DFT results

Formula  Symmetry  Method  Result
tetragonal Pb12Ti11TcO35Cl  P4mm  DFT-r2SCAN  calculated band gap 0.76 eV
orthorhombic lanthanum nickel silicide (La2NiSi)  Pmmn  DFT-r2SCAN  mean surface energy of the equilibrium shape 0.93 J/m²; share of the equilibrium shape on its main form of face 35 %; flatness of the equilibrium shape 1.35; elongation of the equilibrium shape 1.02; sphericity of the equilibrium shape 0.91; formation energy of a 5 nm particle -0.433 eV per atom